First-principles data

At the r²SCAN with a full core hole level, an O atom (neighbours Zn at 1.94 Å (which has 4 O), Zn at 1.96 Å (4 O), Zn at 1.97 Å (4 O), In at 2.36 Å (6 O)) in amorphous In-Ga-Zn-O (In:Ga:Zn = 1:3:6) (undefected host, quenched structure no. 8, broadening width 1 eV, energies corrected to reproduce the experimental peak in ZnO) (remark: not checked against measurements; a learned potential made the glass) shows a σ_peak (O K-edge absorption, 1st of 4 peaks) of 1.05 Mb, an O K-edge XANES peak height (absolute cross section, 2nd of 4 peaks) of 1.09 Mb, a photoabsorption cross-section σ at the 3rd of 4 O K-edge peaks of 0.67 Mb and an O K-edge NEXAFS peak height (absolute cross section, 4th of 4 peaks) of 0.56 Mb. At the r²SCAN with half a core hole level, an O atom (neighbours Ga at 1.87 Å (which has 5 O), Zn at 1.93 Å (4 O), Zn at 2.00 Å (3 O); 3.2 Å from the defect) at an O vacancy (charge 0; the missing O was bonded to 1 Ga and 3 Zn; nearest metals Zn at 1.6 Å, Zn at 1.6 Å, Zn at 1.9 Å, Ga at 2.2 Å and Ga at 3.2 Å) in amorphous Ga-Zn-O with Ga:Zn = 1:1 (smeared by 1 eV, energy axis anchored to the peak position measured for ZnO) (remark: not checked against measurements; a learned potential made the glass) shows a σ_peak (O K-edge absorption, 1st of 2 peaks) of 1.03 Mb and an O K-edge XANES peak height (absolute cross section, 2nd of 2 peaks) of 0.59 Mb. At the LAK with a full core hole on r²SCAN geometries level, an O atom (neighbours Ga at 1.83 Å (which has 4 O), Zn at 1.99 Å (4 O), Zn at 2.02 Å (4 O), Zn at 2.27 Å (5 O)) in amorphous Ga-Zn-O with Ga:Zn = 1:5 (undefected host, quenched structure no. 6, broadening width 1 eV, energies corrected to reproduce the experimental peak in ZnO) (remark: not checked against measurements; a learned potential made the glass) shows a maximum cross section σ_max of the sole O K-edge absorption peak of 0.94 Mb. At the LAK with a full core hole on r²SCAN geometries level, an O atom (neighbours Ga at 1.93 Å (which has 4 O), Zn at 2.02 Å (4 O), Zn at 2.02 Å (4 O), In at 2.11 Å (4 O); 3.98 Å from the defect) at an O vacancy (charge 0; the missing O was bonded to 1 In, 2 Ga and 1 Zn; nearest metals In at 1.6 Å, Ga at 2.0 Å, Zn at 2.1 Å, Ga at 2.2 Å and Zn at 3.6 Å) in amorphous In-Ga-Zn-O (In:Ga:Zn = 1:3:2) (smeared by 1 eV, energy axis anchored to the peak position measured for ZnO) (remark: not checked against measurements; a learned potential made the glass) shows a σ_peak (O K-edge absorption, 1st of 4 peaks) of 0.89 Mb, an O K-edge XANES peak height (absolute cross section, 2nd of 4 peaks) of 1.02 Mb, a photoabsorption cross-section σ at the 3rd of 4 O K-edge peaks of 0.67 Mb and an O K-edge NEXAFS peak height (absolute cross section, 4th of 4 peaks) of 0.53 Mb. At the r²SCAN with a full core hole level, an O atom (neighbours Ga at 1.81 Å (which has 4 O), Ga at 1.86 Å (5 O), Ga at 2.15 Å (5 O)) in Ga₂O₃ in the amorphous state (undefected host, quenched structure no. 6, broadening width 1 eV, energies corrected to reproduce the experimental peak in ZnO) (remark: not checked against measurements; a learned potential made the glass) shows a σ_peak (O K-edge absorption, 1st of 4 peaks) of 1.13 Mb, an O K-edge XANES peak height (absolute cross section, 2nd of 4 peaks) of 0.96 Mb, a photoabsorption cross-section σ at the 3rd of 4 O K-edge peaks of 0.84 Mb and an O K-edge NEXAFS peak height (absolute cross section, 4th of 4 peaks) of 0.39 Mb. At the r²SCAN with a full core hole level, an O atom (neighbours Zn at 2.00 Å (which has 4 O), In at 2.13 Å (5 O), In at 2.19 Å (6 O), In at 2.20 Å (5 O)) in amorphous In-Zn-O with In:Zn = 1:2 (undefected host, quenched structure no. 4, broadening width 1 eV, energies corrected to reproduce the experimental peak in ZnO) (remark: not checked against measurements; a learned potential made the glass) shows a σ_peak (O K-edge absorption, 1st of 3 peaks) of 1.17 Mb, an O K-edge XANES peak height (absolute cross section, 2nd of 3 peaks) of 0.68 Mb and a photoabsorption cross-section σ at the 3rd of 3 O K-edge peaks of 0.69 Mb. According to r²SCAN with half a core hole, an O atom (neighbours Ga at 1.86 Å (which has 4 O), Ga at 1.90 Å (5 O), In at 2.10 Å (6 O)) in amorphous In-Ga-O with In:Ga = 1:1 (undefected host, quenched structure no. 7, broadening width 1 eV, energies corrected to reproduce the experimental peak in ZnO) (remark: not checked against measurements; a learned potential made the glass) has a σ_peak (O K-edge absorption, 1st of 2 peaks) of 0.92 Mb and an O K-edge XANES peak height (absolute cross section, 2nd of 2 peaks) of 1.34 Mb. At the r²SCAN with a full core hole level, an O atom (neighbours Ga at 1.82 Å (which has 4 O), Ga at 1.85 Å (4 O), Zn at 2.02 Å (5 O)) in amorphous In-Ga-Zn-O (In:Ga:Zn = 1:4:1) (undefected host, quenched structure no. 6, broadening width 1 eV, energies corrected to reproduce the experimental peak in ZnO) (remark: not checked against measurements; a learned potential made the glass) shows a σ_peak (O K-edge absorption, 1st of 2 peaks) of 0.92 Mb and an O K-edge XANES peak height (absolute cross section, 2nd of 2 peaks) of 1.01 Mb. According to LAK with a full core hole on r²SCAN geometries, an O atom (neighbours In at 2.06 Å (which has 5 O), In at 2.14 Å (5 O), In at 2.14 Å (5 O)) in amorphous In-Ga-O with In:Ga = 3:1 (undefected host, quenched structure no. 8, broadening width 1 eV, energies corrected to reproduce the experimental peak in ZnO) (remark: not checked against measurements; a learned potential made the glass) has a σ_peak (O K-edge absorption, 1st of 5 peaks) of 0.89 Mb, an O K-edge XANES peak height (absolute cross section, 2nd of 5 peaks) of 0.63 Mb, a photoabsorption cross-section σ at the 3rd of 5 O K-edge peaks of 0.78 Mb, an O K-edge NEXAFS peak height (absolute cross section, 4th of 5 peaks) of 0.38 Mb and an O K-edge NEXAFS peak height (absolute cross section, 5th of 5 peaks) of 0.38 Mb. At the LAK with a full core hole on r²SCAN geometries level, an O atom (neighbours Ga at 1.84 Å (which has 4 O), Ga at 1.86 Å (4 O), In at 2.13 Å (5 O); 2.41 Å from the defect) at an O vacancy (charge +2; the missing O was bonded to 2 In and 1 Ga; nearest metals Ga at 2.1 Å, In at 2.2 Å, In at 2.3 Å, In at 3.1 Å and Zn at 3.4 Å) in amorphous In-Ga-Zn oxide (In:Ga:Zn = 3:1:1) (1 eV broadening, energy scale calibrated to ZnO's measured peak) (remark: not checked against measurements; a learned potential made the glass) shows a σ_peak (O K-edge absorption, 1st of 2 peaks) of 1.08 Mb and an O K-edge XANES peak height (absolute cross section, 2nd of 2 peaks) of 0.72 Mb. According to r²SCAN with half a core hole, an O atom (neighbours Ga at 1.85 Å (which has 4 O), Ga at 1.91 Å (5 O), Ga at 1.97 Å (4 O)) in amorphous In-Ga-O with In:Ga = 1:5 (undefected host, quenched structure no. 2, broadening width 1 eV, energies corrected to reproduce the experimental peak in ZnO) (remark: not checked against measurements; a learned potential made the glass) has a σ_peak (O K-edge absorption, 1st of 3 peaks) of 1.37 Mb, an O K-edge XANES peak height (absolute cross section, 2nd of 3 peaks) of 0.49 Mb and a photoabsorption cross-section σ at the 3rd of 3 O K-edge peaks of 0.46 Mb. At the r²SCAN with a full core hole level, an O atom (neighbours Ga at 1.83 Å (which has 4 O), In at 1.99 Å (4 O), Zn at 2.04 Å (4 O); 2.85 Å from the defect) at an O vacancy (charge 0; the missing O was bonded to 2 In and 1 Zn; nearest metals In at 1.8 Å, Zn at 2.1 Å, In at 2.5 Å, Ga at 3.1 Å and Ga at 3.6 Å) in low-density amorphous structure of InGaZnO₄ at 5.24 grams per cubic centimetre (smeared by 1 eV, energy axis anchored to the peak position measured for ZnO) (remark: not checked against measurements; a learned potential made the glass) shows a σ_peak (O K-edge absorption, 1st of 4 peaks) of 0.43 Mb, an O K-edge XANES peak height (absolute cross section, 2nd of 4 peaks) of 1.03 Mb, a photoabsorption cross-section σ at the 3rd of 4 O K-edge peaks of 0.61 Mb and an O K-edge NEXAFS peak height (absolute cross section, 4th of 4 peaks) of 0.59 Mb.